DFT results

At the DD-r2SCAN + one-dimensional multiphonon theory with HSE06 coupling level, Cd on Hf's site in monoclinic HfO2 in P21/c (net spin 2 μB at charge +2 and 1 μB at charge +1) (remark: the same atoms are lower as another defect; the host also self-traps holes; from an extrapolated curve; such values missed their lab check badly, and real capture can be far faster) shows a direct multiphonon hole capture cross-section at 300 K, charge state +1 of 1.2e-17 cm².